Calculated properties

ordered AlTe0.25Se0.5S0.25 in P3m1, No. 156 was studied in PET-OMat-S+D3(BJ) (machine-learned potential) (remark: without LO-TO splitting), where its highest phonon wavenumber at q = 0 (without LO–TO splitting) equals 453 1/cm.